According to hybrid DFT (HSE06), an O vacancy with added H near the interface of monoclinic HfO2(001) on amorphous SiO2 (0.2 Å into the monoclinic HfO2 from interface 1) (remark: one site in one model; shallow levels aren't counted; the passivant doesn't stay bonded at the defect; the defect moves or rebonds away from this site; includes a wider rearrangement of the stack; its depth differs with its charge) has a stable charge state with the Fermi level at the VBM of monoclinic HfO₂ of 3 e and a lowest-formation-energy charge state for EF at the conduction band edge of m-HfO₂ of -1 e.